Simulation summary

WO3 (P21/c, no. 14), phosphorus-on-tungsten substitution (P_{W}), growth conditions chosen to minimise the dopant's formation energy, chemical potentials of -5.31 eV (P) and -5.96 eV (W) referenced to the elements | r2SCAN with HSE06 band edges (remark: not checked against measurements) | defect formation energy of the +3 charge state for EF at the valence band edge -0.81 eV | defect formation energy of the +2 charge state for EF at the valence band edge 0.03 eV | defect formation energy of the +1 charge state for EF at the valence band edge 1.71 eV | defect formation energy of the 0 charge state for EF at the valence band edge 3.94 eV | defect formation energy of the -1 charge state for EF at the valence band edge 5.00 eV | E_form (EF at midgap) 3.13 eV
Si2ON2 (Cmc21), interstitial Zn, in the growth that favours it most, with chemical potentials relative to the elements of 0 eV for Zn | r2SCAN with HSE06 band edges (remark: a lower state may be missing; an unsure finite-size correction; not checked against measurements) | defect formation energy of the +2 charge state for EF at the valence band edge -2.87 eV | defect formation energy of the -3 charge state for EF at the valence band edge 22.14 eV | defect formation energy of the -4 charge state for EF at the valence band edge 28.75 eV
diamond-cubic Ge (Fd-3m), K on Ge's site, in the growth that favours it most, with chemical potentials relative to the elements of -0.58 eV for K and 0 eV for Ge | r2SCAN with HSE06 band edges (remark: an unsure finite-size correction; not converged with the cell's size; not checked against measurements) | defect formation energy of the -1 charge state for EF at the valence band edge 4.46 eV | defect formation energy of the -2 charge state for EF at the valence band edge 5.00 eV | defect formation energy of the -3 charge state for EF at the valence band edge 5.75 eV | E_form (EF at midgap) 4.08 eV
3C-SiC (F-43m), Er on C's site, with the pure elements as reservoirs | hybrid DFT (HSE06) (remark: a lower state may be missing; the guest's 4f shell is frozen; not checked against measurements) | defect formation energy of the +1 charge state for EF at the valence band edge 8.46 eV | defect formation energy of the 0 charge state for EF at the valence band edge 10.28 eV
Ta3N5 (Cmcm), B on N's site, on the 4c site with 4 Ta neighbours at a mean 2.14 Å, with chemical potentials relative to the elements of -1.73 eV for B and -1.02 eV for N | r2SCAN with HSE06 band edges (remark: not checked against measurements) | defect formation energy of the +5 charge state for EF at the valence band edge -4.73 eV | defect formation energy of the +3 charge state for EF at the valence band edge -1.25 eV | defect formation energy of the +2 charge state for EF at the valence band edge 0.39 eV | defect formation energy of the +1 charge state for EF at the valence band edge 2.58 eV | defect formation energy of the -1 charge state for EF at the valence band edge 7.37 eV | defect formation energy of the -2 charge state for EF at the valence band edge 8.57 eV
ordered Hf0.5Zr0.5O2 (P-1, no. 2), copper-on-hafnium substitution (Cu_{Hf}), chemically ordered alloy, elemental reservoirs (Δμi = 0 for all species) | hybrid DFT (HSE06) (remark: a hybrid suits this metal reservoir poorly; not checked against measurements) | defect formation energy of the -3 charge state for EF at the valence band edge 19.20 eV
zinc-blende AlP (F-43m, no. 216), antimony-on-phosphorus substitution (Sb_{P}), growth conditions chosen to minimise the dopant's formation energy, chemical potentials of 0 eV (Sb) and -0.95 eV (P) referenced to the elements | r2SCAN with HSE06 band edges (remark: not converged with the cell's size; not checked against measurements) | defect formation energy of the +1 charge state for EF at the valence band edge 0.32 eV
MgO (Fm-3m, no. 225), carbon-on-magnesium substitution (C_{Mg}), growth conditions chosen to minimise the dopant's formation energy, chemical potentials of 0 eV (C) and -3.4 eV (Mg) referenced to the elements | r2SCAN with HSE06 band edges (remark: an unsure finite-size correction; not checked against measurements) | defect formation energy of the -3 charge state for EF at the valence band edge 22.70 eV | defect formation energy of the -4 charge state for EF at the valence band edge 29.66 eV
ferroelectric LiTaO3, indium-on-lithium substitution (In_{Li}), growth conditions chosen to minimise the dopant's formation energy, chemical potentials of 0 eV (In) and -2.22 eV (Li) referenced to the elements | r2SCAN with HSE06 band edges + a polaron self-interaction correction (remark: not checked against measurements) | defect formation energy of the +1 charge state for EF at the valence band edge -1.70 eV
tetragonal perovskite BaTiO3, phosphorus at an interstitial site (P_{i}), dopant-favourable growth limit, μ_P − μ_P(elemental) = -0.32 eV | r2SCAN with HSE06 band edges (remark: the perfect host is probably unstable at 0 K; a lower state may be missing; not checked against measurements) | defect formation energy of the +4 charge state for EF at the valence band edge -5.34 eV | defect formation energy of the +3 charge state for EF at the valence band edge -4.01 eV | defect formation energy of the -1 charge state for EF at the valence band edge 9.05 eV
alpha-quartz GeO2 (P3121, no. 152), ruthenium-on-germanium substitution (Ru_{Ge}), chemical potentials referenced to the elemental phases | hybrid DFT (HSE06) (remark: not converged with the cell's size; a hybrid suits this metal reservoir poorly; not checked against measurements) | defect formation energy of the +3 charge state for EF at the valence band edge -0.18 eV
fluorite CaF2, phosphorus-on-calcium substitution (P_{Ca}), growth conditions chosen to minimise the dopant's formation energy, chemical potentials of 0 eV (P) and -5.93 eV (Ca) referenced to the elements | r2SCAN with HSE06 band edges (remark: an unsure finite-size correction; not checked against measurements) | defect formation energy of the +3 charge state for EF at the valence band edge -9.45 eV | defect formation energy of the -3 charge state for EF at the valence band edge 24.70 eV | defect formation energy of the -4 charge state for EF at the valence band edge 32.42 eV